DFT results

r2SCAN+D3(BJ) run on ordered In0.875Ga0.125Te0.375Se0.625 (P3m1, No. 156), neutral indium vacancy (site 1 of 7), 48-atom cell finished: average outward displacement of the defect's nearest neighbors = -0.008 Å, maximum host-atom displacement = 1.027 Å
r²SCAN run on Cd3Se2Te (Fdd2, No. 43), neutral tellurium vacancy, 24-atom cell finished: average outward displacement of the defect's nearest neighbors = -0.420 Å, maximum host-atom displacement = 0.838 Å